Calculated properties

We ran binary-encounter-Bethe (BEB) theory on G0W0 levels//ωB97X-D3(BJ) on gaseous Sn(OH)(iPr-amd) (name: (N,N'-diisopropylacetamidinato)(hydroxo)tin) (remark: not checked against measurements) and found that its k_ion (Maxwellian electrons, k_BT = 2 eV) is 1.1e-15 m³/s, its k_ion (Maxwellian electrons, k_BT = 3 eV) is 7.8e-15 m³/s, its k_ion (Maxwellian electrons, k_BT = 5 eV) is 4.7e-14 m³/s and its k_ion (Maxwellian electrons, k_BT = 10 eV) is 2.3e-13 m³/s.

When gaseous Al(NCO)2 (name: bis(isocyanato)aluminium) is calculated with binary-encounter-Bethe (BEB) theory on G0W0 levels//ωB97X-D3(BJ) (remark: not checked against measurements), the k_ion (Maxwellian electrons, k_BT = 2 eV) is 2.5e-16 m³/s, the k_ion (Maxwellian electrons, k_BT = 3 eV) is 2.1e-15 m³/s, the k_ion (Maxwellian electrons, k_BT = 5 eV) is 1.4e-14 m³/s and the k_ion (Maxwellian electrons, k_BT = 10 eV) is 7.4e-14 m³/s.

When gaseous W(NMe2) (name: (dimethylamido)tungsten) is calculated with binary-encounter-Bethe (BEB) theory on G0W0 levels//ωB97X-D3(BJ) (remark: not checked against measurements), the k_ion (Maxwellian electrons, k_BT = 2 eV) is 2.8e-15 m³/s, the k_ion (Maxwellian electrons, k_BT = 3 eV) is 1.2e-14 m³/s, the k_ion (Maxwellian electrons, k_BT = 5 eV) is 4.6e-14 m³/s and the k_ion (Maxwellian electrons, k_BT = 10 eV) is 1.6e-13 m³/s.